r2SCAN gives a neutral Mn-on-Zr antisite defect (Mn_{Zr}) (13-fold site) in Au1 Mn2 Zr3 in P4/mmm (pure-element reservoirs, 24-atom supercell) (remark: doubtful: the cells may be in different spin or electronic states, so their differences needn't come from the stated change) a formation energy E_f of -0.88 eV. PBEsol predicts that the (110) face of Cu2 Ga1 Ti1 in Fm-3m (6.3-Å-thick slab) has a theoretical Eg of 0.00 eV. r2SCAN+SOC gives Ag incorporated on the Ir sublattice (Ag_{Ir}) in In1 Ir2 Sc1 in P4/mmm (1 in every 16 substituted) (remark: doubtful: it includes the strain energy of another functional's geometry) an energy of substitution of 1.13 eV. r2SCAN+SOC gives a neutral missing Ga atom (V_{Ga}) (site 3 of 3) in Ga4 Ir1 Pd3 Y2 in P-4m2 (pure-element reservoirs, 30-atom supercell) (remark: doubtful: it includes the strain energy of another functional's geometry) a formation energy E_f of 2.00 eV. r2SCAN predicts that Sr substituting for La in monoclinic LaTaO4 in P21/c (1 in 4) has a theoretical maximum gap around the Fermi energy of 3.286 eV and a theoretical E_LUMO − E_HOMO of 0.680 eV. PBEsol gives the (100) face of Hf1 Pd2 Si2 in I4/mmm (7.8-Å-thick slab) a vacuum work function of 4.74 eV. r2SCAN gives Ba2 Bi1 Li2 Sb1 in P-6m2 a theoretical minimum vertical band gap of 1.169 eV. PET-OMAD-S (machine-learned potential) gives the (010) face of Ba1 Ir2 Sn2 in Fddd (8.6-Å-thick slab) a surface formation energy of 1.08 J m⁻². HSE06 predicts that a neutral missing Cu atom (V_{Cu}) in Cu1 Ir1 Sc2 in P4/mmm (calculated in a cell of 32 atoms) has a DOS within ~0.4 eV of EF of 0.463 states/eV per atom. HSE12 predicts that the (110) face of Cu1 La4 Zn1 in P4/mmm (10.5-Å-thick slab) (remark: doubtful: it includes the strain energy of another functional's geometry) has a surface formation energy of 0.79 J m⁻². PET-OMat-S (machine-learned potential) predicts that N8 Nb3 Ta4 Zr1 in P3m1 has an elastic modulus C44 of 162.0 GPa and a Poisson's ratio from the Hill-averaged bulk and shear moduli of 0.282. r2SCAN predicts that a neutral O vacancy (next to 2 Cr and 1 Zr) in ZrTaCr2O8 in Cmmm (24-atom cell, from the pure elements) has a formation energy E_f of 2.60 eV.